Calculated properties

When Ta(NH<sub>2</sub>)F(ads) → Ta(NH<sub>2</sub>)(ads) + F(ads) on ε-TaN(10-11) (N termination) is calculated with rev-vdW-DF2 (remark: this method missed its lab check), the forward activation barrier from the adsorbed reactant is 1.06 eV.

We ran optB88-vdW//rev-vdW-DF2 on the surface reaction CCCC_ads → CCC_ads + C<sub>ads</sub> at the Si-terminated (111) surface of NiSi<sub>2</sub> (remark: the same calculation in rev-vdW-DF2 missed its lab check; the surface itself rearranges; a much lower path may exist) and found that its forward activation barrier from the adsorbed reactant is 2.18 eV.

When the loss of one F atom from adsorbed RuOF<sub>3</sub> to the Ru(0001) surface, leaving RuOF<sub>2</sub>* and F* is calculated with rev-vdW-DF2 (remark: this method missed its lab check), the forward activation barrier from the adsorbed reactant is 0.34 eV.

When the surface reaction OSiO_ads → SiO_ads + O_ads on CoSi(100), Co/Si termination is calculated with r²SCAN+rVV10//rev-vdW-DF2 (remark: the same calculation in rev-vdW-DF2 missed its lab check; the slab's lower magnetic state isn't used), the forward activation barrier from the adsorbed reactant is 0.96 eV.